Calculated properties

r2SCAN meta-GGA run on Li2LaAlTe4 (P2/m, #10) (remark: without LO-TO splitting) finished: highest phonon wavenumber at q = 0 (without LO–TO splitting) = 294 cm⁻¹
DFT (PBEsol) run on W5TaN6 (P3m1, #156) (remark: without LO-TO splitting) finished: highest phonon wavenumber at q = 0 (without LO–TO splitting) = 748 cm⁻¹
HSE06 hybrid DFT run on RbAlIn2Cl6 (R3) (remark: without LO-TO splitting) finished: highest phonon wavenumber at q = 0 (without LO–TO splitting) = 324 cm⁻¹
r2SCAN meta-GGA run on EuCuSF (P4/nmm, #129) (remark: without LO-TO splitting) finished: highest phonon wavenumber at q = 0 (without LO–TO splitting) = 323 cm⁻¹
r2SCAN meta-GGA run on Y2AsN (P4/mmm, #123), pressure: 5 GPa (remark: without LO-TO splitting) finished: highest phonon wavenumber at q = 0 (without LO–TO splitting) = 305 cm⁻¹
rVV10 run on Y3B2 (R-3m, #166), keeping the Y3C2 lattice (remark: without LO-TO splitting) finished: highest phonon wavenumber at q = 0 (without LO–TO splitting) = 460 cm⁻¹
MACE-MPA-0 (machine-learned potential) run on MgPbCdO2ICl (Cm, #8) (remark: without LO-TO splitting) finished: highest phonon wavenumber at q = 0 (without LO–TO splitting) = 512 cm⁻¹
HSE06+D3(BJ) run on Al4Se3S3 (Cm), +1% uniaxial strain along [001], other dimensions held (remark: without LO-TO splitting) finished: highest phonon wavenumber at q = 0 (without LO–TO splitting) = 524 cm⁻¹